First-principles data

La2Mg4IrPd [No. 38] by r²SCAN => K0 60 GPa
Zr4Cu3 [No. 139] by r²SCAN => K0 117 GPa
BaMg2ZnSi [No. 107] by r²SCAN => K0 45 GPa
MgSc2Hf3N6 [C2/m] by r²SCAN => K0 230 GPa
ZnGeF4 [No. 2] by r2SCAN+rVV10 => K0 31 GPa
Y2Rh3Ir [No. 166] by r²SCAN => K0 179 GPa
TiO2 [P3121] by r²SCAN => K0 7 GPa; vs measured: TiO2 (tetragonal): bulk modulus = 206 GPa (polycrystal, 293 K)
Mg2Pt3Ga [No. 166] by r²SCAN => K0 154 GPa
NiS2 [No. 58] by r²SCAN => K0 94 GPa; vs measured: NiS2 (vaesite, Pa-3): bulk modulus = 109 GPa (linear P-V fit to 4 GPa, static compression)
K3Pt2O4 [No. 63] by r²SCAN => K0 44 GPa
PrRhIn5 [No. 123] by r²SCAN => K0 75 GPa
Sr3La2N4 [No. 12] by r²SCAN => K0 50 GPa
V2RhIr [No. 65] by r²SCAN => K0 252 GPa
Na3LaBi2S6 [No. 12] by r²SCAN => K0 43 GPa
Ba3PdPt [No. 12] by r²SCAN => K0 22 GPa
spinel MnIn2O4 by r2SCAN+U => K0 149 GPa